hexagonal Sc2Sn3Y3 [P63/mcm, #193] by DFT-r2SCAN (remark: the magnetic order is undecided) → total magnetic moment per atom 0.1 μB/atom
orthorhombic Hg2MgS3 [Imm2, #44] by r²SCAN+rVV10 → average volume per atom 24 Å³/atom
trigonal C2N4O6TeY6 [P-3m1, #164], interstitial H (H_i) by the study of a defect (r²SCAN, against HSE06's band edges) → defect formation energy at mid-gap under the most favorable growth conditions 0.31 eV
Ta3Ni7Sb2 [P-4m2] by DFT-r2SCAN → ΔEf -0.2 eV atom⁻¹
monoclinic Cr5Ga4Se12 [P2/m, #10] by r²SCAN+rVV10 → theoretical density 5.29 g cm⁻³, ΔE vs. competing phases 50 meV atom⁻¹, cohesive energy Ec 3.74 eV atom⁻¹, density of states at the Fermi energy 0.25 per eV per atom
tetragonal Hf2In4Sn [P4/mbm, #127], (310) surface by DFT-PBEsol → surface energy per unit area 1.1 J m-2
trigonal CsHf6N9Sr [P312, #149] by DFT-r2SCAN → average volume per atom 15 Å³/atom
orthorhombic BaO3Po [Pnma, #62] by DFT-HSE06 → calculated band-gap energy 0.5 eV
Cu3TaPdTe4 [P-43m] by DFT-HSE06 → calculated band-gap energy 1.6 eV
cubic AlCs2FeO4 [F-43m, #216] by r²SCAN+U → ΔEf -2.3 eV atom⁻¹
orthorhombic NbO6RbTe [Imma, #74], (103) surface by DFT-r2SCAN (remark: may be polar) → surface energy per unit area 1.1 J m-2
hexagonal AsK7STe [P63mc, #186], (20-21) surface by r²SCAN+rVV10 (remark: may be polar) → surface energy per unit area 0.3 J m-2
orthorhombic Hg2PdPt [Cmcm, #63], (010) surface, slab: large by learned potential, on a structure that it relaxed and DFT didn't → machine-learning force field (MLFF) adsorption energy ΔE_ads of H at a geometry relaxed only with the MLFF -0.29 eV, machine-learning force field (MLFF) adsorption energy ΔE_ads of S at a geometry relaxed only with the MLFF -0.56 eV, ΔE_H* − ΔE_S* (ML potential, geometry relaxed by the same potential and not by DFT) 0.27 eV
monoclinic BiCuO2 [C2/c, #15] by DFT-r2SCAN → total magnetic moment per atom 0.0 μB/atom
BaO [P63/mmc] by r²SCAN+rVV10 → average volume per atom 25 Å³/atom
W4Al [I4/m] by DFT-r2SCAN → bulk modulus 268 GPa